Computed values

r2SCAN gives the (Si_Hf + V_O) complex in monoclinic hafnium oxide in #14 (charge state 0, at the O site coordinated by 3 Hf at 2.04–2.14 Å) (remark: such values missed their lab check) an initial-state O 1s core-level binding energy shift relative to the pristine crystal for an atom 2.9 Å from the defect center (higher value of 2 inequivalent site types at that distance) of 0.17 eV, a ΔE_B(O 1s) w.r.t. perfect bulk (initial-state approx., 1 atom, 3.1 Å from defect center) of 0.54 eV, a ΔE_B(O 1s) w.r.t. perfect bulk (initial-state approx., 1 atom, 3.2 Å from defect center) of 0.16 eV, a ΔE_B(O 1s) w.r.t. perfect bulk (initial-state approx., 1 atom, 3.4 Å from defect center) of 0.14 eV, a ΔE_B(O 1s) w.r.t. perfect bulk (initial-state approx., 1 atom, 3.5 Å from defect center) of -0.68 eV and a ΔE_B(O 1s) w.r.t. perfect bulk (initial-state approx., 1 atom, 4.0 Å from defect center) of 0.04 eV.